DFT results

Q: What does r2SCAN+U give for IrCo$_2$O$_6$ in #136?
A: The Co–O nearest-neighbor distance is 1.87 Å and the Ir–O nearest-neighbor distance is 1.89 Å.

Q: What does DFT (r2SCAN) give for Li6Hf2ZrN6 in P-31m?
A: The Li–N nearest-neighbor distance is 2.06 Å, the Hf–N nearest-neighbor distance is 2.23 Å and the Zr–N nearest-neighbor distance is 2.24 Å.

Task: estimate the DFT (r2SCAN) result for Hf4TaN4 in I4/m.
Answer: Hf–N nearest-neighbor distance 2.21 Å and Ta–N nearest-neighbor distance 2.22 Å

Task: estimate the DFT (r2SCAN) result for PtPdMg in #62.
Answer: Mg–Pd nearest-neighbor distance 2.70 Å and NN Pt–Pt separation 2.73 Å

Task: estimate the DFT (r2SCAN) result for CoGe2 in Fm-3m.
Answer: Co–Ge nearest-neighbor distance 2.43 Å

Task: estimate the r2SCAN+rVV10 result for K2CeNp2S6 in C2/m.
Answer: Ce–S nearest-neighbor distance 2.77 Å, Np–S nearest-neighbor distance 2.77 Å and K–S nearest-neighbor distance 3.22 Å

Task: estimate the DFT (r2SCAN) result for Fe$_8$Mo$_3$Zr in #156.
Answer: NN Fe–Fe separation 2.40 Å, Mo–Fe nearest-neighbor distance 2.72 Å and Zr–Fe nearest-neighbor distance 2.85 Å

Task: estimate the DFT (r2SCAN) result for Pb2UO2(TeO3)3 in P21/c.
Answer: U–O nearest-neighbor distance 1.82 Å, Te–O nearest-neighbor distance 1.87 Å and Pb–O nearest-neighbor distance 2.36 Å

Task: estimate the r2SCAN+rVV10 result for C$_{13}$H$_{15}$Cl$_4$N$_3$O$_2$Sn in #2.
Answer: N–H nearest-neighbor distance 1.03 Å, H–C nearest-neighbor distance 1.08 Å, C–O nearest-neighbor distance 1.22 Å, N–C nearest-neighbor distance 1.33 Å, Sn–O nearest-neighbor distance 2.12 Å and Sn–Cl nearest-neighbor distance 2.40 Å

Task: estimate the DFT (r2SCAN) result for Zn$_3$TiZr$_4$ in #123.
Answer: Zr–Zn nearest-neighbor distance 2.89 Å and Zr–Ti nearest-neighbor distance 2.97 Å

Q: What does DFT (r2SCAN) give for CoY$_3$La in #221?
A: The Y–Co nearest-neighbor distance is 2.67 Å and the La–Y nearest-neighbor distance is 3.78 Å.

Q: What does DFT (r2SCAN) give for Au$_2$Pd$_3$Mn$_3$ in #65?
A: The Mn–Pd nearest-neighbor distance is 2.69 Å and the Mn–Au nearest-neighbor distance is 2.77 Å.